Calculated properties

CH3OH* dissociation to CH3* + OH* on Ru(0001) with 0.6 p-cymene/nm² preadsorbed, 1.59 nm² cell, cymene: p-cymene
functional: r2SCAN+rVV10//rev-vdW-DF2
remark: the same calculation in rev-vdW-DF2 missed its lab check on clean surfaces' barriers; the clean surface's cell may differ in width
ΔE_TS relative to the clean surface (gas-phase reference for both): 0.08 eV

Co(CH2CHCH2)(CO)3* → Co(CH2CHCH)(CO)3* + H* on Co/Si-terminated CoSi(100) with 3.8 preadsorbed CO per nm², 1.56 nm² cell
functional: r2SCAN+rVV10//rev-vdW-DF2
remark: the same calculation in rev-vdW-DF2 missed its lab check on clean surfaces' barriers; the clean surface was searched harder than the layer; the slab's lower magnetic state isn't used; the clean surface's value is doubtful; the clean surface's cell may differ in width; it binds differently on the clean surface
ΔE_TS relative to the clean surface (gas-phase reference for both): 0.36 eV

reaction Rh(CH2CHCHCH2)(Cp)* → Rh(CH2CHCCH2)(Cp)* + H* on Rh(211) precovered with 7.3 CO per nm², 1.78 nm² cell
functional: r2SCAN+rVV10//rev-vdW-DF2
remark: the same calculation in rev-vdW-DF2 missed its lab check on clean surfaces' barriers; the slab's lower magnetic state isn't used; it binds differently on the clean surface
ΔE_TS relative to the clean surface (gas-phase reference for both): 0.61 eV

the reaction CH3CH2OH* → CH3CH2O* + H* on Mo(110) precovered with 1.7 PhEt per nm², 1.75 nm² cell, PhEt: ethylbenzene
functional: optB88-vdW//rev-vdW-DF2
remark: the same calculation in rev-vdW-DF2 missed its lab check on clean surfaces' barriers; the search may have missed a lower arrangement of the layer; the clean surface's cell may differ in width
ΔE_TS relative to the clean surface (gas-phase reference for both): 0.07 eV

reaction Ni(iPr-dad)2* → Ni(CH3CH(CH3)NCHCHNC(CH3)CH3)(iPr-dad)* + H* on Ni/Si-terminated NiSi(111) precovered with 7.8 Ni per nm², 1.54 nm² cell, iPr-dad: 1,4-diisopropyl-1,4-diazabutadiene
functional: r2SCAN+rVV10//rev-vdW-DF2
remark: the same calculation in rev-vdW-DF2 missed its lab check on clean surfaces' barriers; the barrier may be too high, as the path starts above the reactants' lowest state; it binds differently on the clean surface
ΔE_TS relative to the clean surface (gas-phase reference for both): -0.37 eV

TaCl* dissociation to Ta* + Cl* on Al-terminated Al3Ta(110) at a preadsorbed I density of 2.9 nm⁻², 1.4 nm² cell
functional: r2SCAN+rVV10//rev-vdW-DF2
remark: the same calculation in rev-vdW-DF2 missed its lab check on clean surfaces' barriers
ΔE_TS relative to the clean surface (gas-phase reference for both): -1.23 eV

reaction Al(CH3)3* → Al(CH3)2* + CH3* on Al/Ni-terminated NiAl(110) precovered with 3.0 Me-amd per nm², 1.64 nm² cell, Me-amd: N,N'-dimethylacetamidinate
functional: optB88-vdW//rev-vdW-DF2
remark: the same calculation in rev-vdW-DF2 missed its lab check on clean surfaces' barriers; the saddle has no imaginary mode on a rigid slab; it binds differently on the clean surface; the clean surface's cell may differ in width
ΔE_TS relative to the clean surface (gas-phase reference for both): 1.45 eV

SiHCl3* → SiHCl2* + Cl* on the Si-terminated CoSi2(111) surface with 0.7 iPr-DAD/nm² preadsorbed, 1.49 nm² cell, iPr-dad: 1,4-diisopropyl-1,4-diazabutadiene
functional: RPBE//rev-vdW-DF2
remark: the clean surface's cell may differ in width
ΔE_TS relative to the clean surface (gas-phase reference for both): -0.26 eV

reaction Ir(EtCp)(chd)* → Ir(cyclo[CH2CHCHCHCHCH])(EtCp)* + H* on Ir(111) precovered with 3.7 NH per nm², 1.61 nm² cell, chd: 1,3-cyclohexadiene
functional: rev-vdW-DF2
remark: this method missed its lab check on clean surfaces' barriers; the layer has a lower arrangement that the search missed; the search may have missed a lower arrangement of the layer; it binds differently on the clean surface
ΔE_TS relative to the clean surface (gas-phase reference for both): 0.81 eV

reaction SiCl* → Cl* + Si* on Ru/Si-terminated CsCl-type RuSi(110) precovered with 14.4 Si per nm², 0.97 nm² cell
functional: r2SCAN+rVV10//rev-vdW-DF2
remark: the same calculation in rev-vdW-DF2 missed its lab check on clean surfaces' barriers; the barrier may be too high, as the path starts above the reactants' lowest state; the saddle has no imaginary mode on a rigid slab; the surface itself rearranges
ΔE_TS relative to the clean surface (gas-phase reference for both): 0.76 eV

reaction Al(CH3)2Cl* → Al(CH3)2* + Cl* on Al-terminated γ-TiAl(110) precovered with 4.4 N(CH3)2 per nm², 1.37 nm² cell
functional: r2SCAN+rVV10//rev-vdW-DF2
remark: the same calculation in rev-vdW-DF2 missed its lab check on clean surfaces' barriers; the saddle has no imaginary mode on a rigid slab; the layer rearranges into a higher form than its reference, and a lower one may exist; the slab's lower magnetic state isn't used; it binds differently on the clean surface
ΔE_TS relative to the clean surface (gas-phase reference for both): 1.43 eV

the reaction Si2H6* + F* → SiH3SiH2* + HF* on Si-terminated MnP-type RhSi(011) (axes b < a < c) precovered with 10.1 F per nm², 1.58 nm² cell
functional: RPBE//rev-vdW-DF2
remark: the layer has a lower arrangement that the search missed; the barrier may be too high, as the path starts above the reactants' lowest state; the surface itself rearranges; the layer rearranges into a lower form than its reference; may include a further rebuilding of the surface; a lower path, on which other bonds change too, may exist; the clean surface was searched harder than the layer; the clean surface's value is doubtful
ΔE_TS relative to the clean surface (gas-phase reference for both): 2.63 eV

reaction Ru(acac)3* → Ru(CH3C(O)CC(CH3)O)(acac)2* + H* on Al-terminated RuAl(100) precovered with 14.9 Al per nm², 1.61 nm² cell, acac: acetylacetonate
functional: optB88-vdW//rev-vdW-DF2
remark: the same calculation in rev-vdW-DF2 missed its lab check on clean surfaces' barriers; the barrier may be far too high, as the path may not begin at the reactant's lowest pose; the layer is metastable; the barrier may be too low, as DFT didn't follow the whole path; it binds differently on the clean surface
ΔE_TS relative to the clean surface (gas-phase reference for both): -0.52 eV

dissociation of adsorbed TiBr4 into TiBr3* and Br* on Al-terminated Al3Ti(110) bearing 3.6 CH3CH(CH2)CH3 per nm², 1.4 nm² cell
functional: optB88-vdW//rev-vdW-DF2
remark: the same calculation in rev-vdW-DF2 missed its lab check on clean surfaces' barriers; the layer rearranges into a higher form than its reference, and a lower one may exist; it binds differently on the clean surface; the clean surface's value is doubtful
ΔE_TS relative to the clean surface (gas-phase reference for both): 2.41 eV

the reaction SiCl4* → SiCl3* + Cl* on Si-terminated Mo3Si(110) precovered with 11.8 N per nm², 1.35 nm² cell
functional: RPBE//rev-vdW-DF2
remark: the layer has a lower arrangement that the search missed; the surface itself rearranges; counts from the reactant's rearranged layer; may include a further rebuilding of the surface; the clean surface's value is doubtful
ΔE_TS relative to the clean surface (gas-phase reference for both): 0.05 eV

the reaction AlH(CH3)2* → AlH(CH3)* + CH3* on Al-terminated θ-CuAl2(001) precovered with 9.6 Cl per nm², 1.46 nm² cell
functional: rev-vdW-DF2
remark: this method missed its lab check on clean surfaces' barriers; the layer has a lower arrangement that the search missed; the barrier may be too high, as the path starts above the reactants' lowest state; the surface itself rearranges; the layer rearranges into a higher form than its reference, and a lower one may exist; may include a further rebuilding of the surface; it binds differently on the clean surface
ΔE_TS relative to the clean surface (gas-phase reference for both): 1.16 eV

the reaction SiH2Cl2* → SiHCl2* + H* on Si-terminated NbSi2(10-12) precovered with 7.8 CH3O per nm², 1.53 nm² cell
functional: optB88-vdW//rev-vdW-DF2
remark: the same calculation in rev-vdW-DF2 missed its lab check on clean surfaces' barriers; the saddle has no imaginary mode on a rigid slab; the surface itself rearranges; the layer rearranges into a higher form than its reference, and a lower one may exist; it binds differently on the clean surface
ΔE_TS relative to the clean surface (gas-phase reference for both): 1.93 eV

the reaction W(CH3)* → W* + CH3* on Si-terminated tetragonal WSi2(112) precovered with 14.5 Si per nm², 1.24 nm² cell
functional: RPBE//rev-vdW-DF2
remark: the search may have missed a lower arrangement of the layer
ΔE_TS relative to the clean surface (gas-phase reference for both): 0.69 eV

surface reaction Si2Cl6* → SiCl2SiCl3* + Cl* on silicon-terminated tetragonal MoSi2(112) precovered with 1.8 C6H6/nm², 1.65 nm² cell
functional: r2SCAN+rVV10//rev-vdW-DF2
remark: the same calculation in rev-vdW-DF2 missed its lab check on clean surfaces' barriers; the clean surface's cell may differ in width; the clean surface's value is doubtful; it binds differently on the clean surface
ΔE_TS relative to the clean surface (gas-phase reference for both): 0.14 eV